Compound & Case & Theory & Remark & Result \\
\hline
SiH3N(C(CH3)(NCH(CH3)2))(CH(CH3)2)* → iPr-amd* + SiH3* on Co(0001) & iPr-amd: N,N'-diisopropylacetamidinate & RPBE//rev-vdW-DF2 & the path may rise further; it probably has a faster way to split; only an estimate, as no saddle converged; further bonds break past the saddle & transition-state level on the energy profile, with the gas-phase reactant as zero 1.60 eV \\
dissociation of SiCl3OC(CH3)(CHC(CH3)(O))* into SiCl2OC(CH3)(CHC(CH3)(O))* and Cl* on Si-terminated IrSi(011) (lattice parameters b < a < c) & - & optB88-vdW//rev-vdW-DF2 & the same calculation in rev-vdW-DF2 missed its lab check & transition-state level on the energy profile, with the gas-phase reactant as zero -1.53 eV \\
reaction Rh(C2H4)2(acac)* → Rh(CH3C(O)CHC(CH2)O)(C2H4)2* + H* on Rh(111) precovered with 23.5 B per nm² & 1.57 nm² cell, acac: acetylacetonate & RPBE//rev-vdW-DF2 & the layer has a lower arrangement that the search missed; the search may have missed a lower arrangement of the layer & transition-state level on the energy profile, with the gas-phase reactant as zero 1.29 eV \\
reaction Mo((CH3)3CN)2(N(CH3)2)2* → Mo((CH3)3CN)(N(CH3)2)2* + (CH3)3CN* on Mo(110) precovered with 4.6 NH per nm² & slab area 1.75 × 10⁻¹⁴ cm² per cell & RPBE//rev-vdW-DF2 & - & transition-state level on the energy profile, with the gas-phase reactant as zero 1.47 eV; transition-state energy relative to that on the clean surface, both referenced to the gas phase 1.69 eV \\
Ni(CO)4* → Ni(CO)3* + CO* on Al/Ni-terminated NiAl(110) with 22.4 Ni/nm² preadsorbed & slab area 0.94 × 10⁻¹⁴ cm² per cell & RPBE//rev-vdW-DF2 & - & transition-state level on the energy profile, with the gas-phase reactant as zero -0.81 eV \\
the reaction MoOI4* → MoI4* + O* on Si-terminated tetragonal MoSi2(112) & - & r²SCAN+rVV10//rev-vdW-DF2 & the same calculation in rev-vdW-DF2 missed its lab check; an earlier saddle may be higher & transition-state level on the energy profile, with the gas-phase reactant as zero -4.37 eV \\
reaction (CH3)2NNH2* → N(CH3)2* + NH2* on Ru(0001) precovered with 1.9 (EtCp) per nm² & slab area 1.59 × 10⁻¹⁴ cm² per cell & rev-vdW-DF2 & this method missed its lab check on clean surfaces' barriers; any barrier to entering the layer is left out & transition-state level on the energy profile, with the gas-phase reactant as zero -0.90 eV \\
reaction Al(CH3CH(CH2)CH3)2(CH3O)* → Al(CH3CH(CH2)CH3)2* + CH3O* on Al-terminated Al3Ta(110) & - & r²SCAN+rVV10//rev-vdW-DF2 & the same calculation in rev-vdW-DF2 missed its lab check & transition-state level on the energy profile, with the gas-phase reactant as zero -1.66 eV \\
the reaction N2H4* → NH2NH* + H* on Ir(111) precovered with 13.6 F per nm² & 1.03 nm² cell & optB88-vdW//rev-vdW-DF2 & the same calculation in rev-vdW-DF2 missed its lab check on clean surfaces' barriers; any barrier to entering the layer is left out & transition-state level on the energy profile, with the gas-phase reactant as zero -2.12 eV \\
reaction Rh(acac)3* → Rh(CH3C(O)CC(CH3)O)(acac)2* + H* on Al/Rh-terminated RhAl(110) & acac: acetylacetonate & RPBE//rev-vdW-DF2 & - & transition-state level on the energy profile, with the gas-phase reactant as zero 2.49 eV \\
dissociation of adsorbed AlH2I into adsorbed AlHI and an adsorbed H atom on Al-terminated γ-TiAl(110) & - & optB88-vdW//rev-vdW-DF2 & the same calculation in rev-vdW-DF2 missed its lab check & transition-state level on the energy profile, with the gas-phase reactant as zero -2.03 eV \\
dissociation of adsorbed SiHF3 into SiHF2* and F* on Si-terminated C54 TiSi2(111) & - & rev-vdW-DF2 & this method missed its lab check; a lower path, on which other bonds change too, may exist & transition-state level on the energy profile, with the gas-phase reactant as zero 0.92 eV \\
reaction HCl* → Cl* + H* on Si-terminated CoSi2(111) precovered with 10.8 O per nm² & slab area 1.12 × 10⁻¹⁴ cm² per cell & rev-vdW-DF2 & this method missed its lab check on clean surfaces' barriers; the layer has a lower arrangement that the search missed; the surface itself rearranges; the layer rearranges into a lower form than its reference; may include a further rebuilding of the surface; only an estimate, as no saddle converged; a reactant or product has no intact minimum & transition-state level on the energy profile, with the gas-phase reactant as zero -0.28 eV; transition-state energy relative to that on the clean surface, both referenced to the gas phase -0.27 eV \\
RuH2(PF3)4* → RuH2(PF3)3* + PF3* step on ruthenium/silicon-terminated CsCl-type RuSi(110) & - & RPBE//rev-vdW-DF2 & - & transition-state level on the energy profile, with the gas-phase reactant as zero 1.21 eV \\
the reaction AlH3(N(CH3)3)* → AlH2(N(CH3)3)* + H* on Al/Sc-terminated Al3Sc(111) precovered with 10.3 Sc per nm² & 1.16 nm² cell & optB88-vdW//rev-vdW-DF2 & the same calculation in rev-vdW-DF2 missed its lab check on clean surfaces' barriers; the saddle has no imaginary mode on a rigid slab & transition-state level on the energy profile, with the gas-phase reactant as zero -2.62 eV \\
surface reaction SiF3CH3(a) → CH3(a) + SiF3(a) over Ni-terminated Ni2Si(100) (δ phase, axes b < a < c) & - & RPBE//rev-vdW-DF2 & - & transition-state level on the energy profile, with the gas-phase reactant as zero 1.15 eV \\
Al(CH3)3* dissociation to Al(CH3)2* and CH3* on the Al-terminated θ-CuAl2(001) surface at a precoverage of 4.1 CH3 nm⁻² & slab area 1.46 × 10⁻¹⁴ cm² per cell & optB88-vdW//rev-vdW-DF2 & the same calculation in rev-vdW-DF2 missed its lab check on clean surfaces' barriers; the saddle has no imaginary mode on a rigid slab; the surface itself rearranges & transition-state level on the energy profile, with the gas-phase reactant as zero -0.69 eV; transition-state energy relative to that on the clean surface, both referenced to the gas phase 0.11 eV \\
SiCl3N(CH3)2_ads → SiCl2N(CH3)2_ads + Cl_ads on silicon-terminated Mo3Si(110) & - & rev-vdW-DF2 & this method missed its lab check & transition-state level on the energy profile, with the gas-phase reactant as zero -0.40 eV \\
the reaction Co(iPr-dad)2* → Co(CH3CH(CH3)NCHCNCH(CH3)CH3)(iPr-dad)* + H* on Co/Si-terminated CoSi(100) precovered with 20.5 Co per nm² & 1.56 nm² cell, iPr-dad: 1,4-diisopropyl-1,4-diazabutadiene & optB88-vdW//rev-vdW-DF2 & the same calculation in rev-vdW-DF2 missed its lab check on clean surfaces' barriers; a structure isn't fully relaxed & transition-state level on the energy profile, with the gas-phase reactant as zero -3.14 eV \\
reaction SiI3N(C(CH3)(NCH3))(CH3)* → Me-amd* + SiI3* on Sc/Si-terminated ScSi(010) (axes c < a < b) & Me-amd: N,N'-dimethylacetamidinate & rev-vdW-DF2 & this method missed its lab check; it probably has a faster way to split; only an estimate, as no saddle converged; a reactant or product has no intact minimum & transition-state level on the energy profile, with the gas-phase reactant as zero -1.71 eV \\